DFT results

HSE06 run on SrHI, Se_I defect in a sheet, 1 in 8 finished: computed widest gap near the Fermi level = 3.147 eV, computed gap between filled and empty levels = 1.574 eV, net spin moment of the cell = 1 μB
LDA run on MnBiS₂Br (C2/m) (remark: not the ground state) finished: computed widest gap near the Fermi level = 0.576 eV, computed gap between filled and empty levels = 0.576 eV
HSE06 run on Sn₃GeSi₆ (Cm) finished: computed widest gap near the Fermi level = 0.676 eV, computed gap between filled and empty levels = 0.676 eV
SCAN0 run on GaAlBAs₃ (Pm) finished: computed widest gap near the Fermi level = 2.168 eV, computed gap between filled and empty levels = 2.168 eV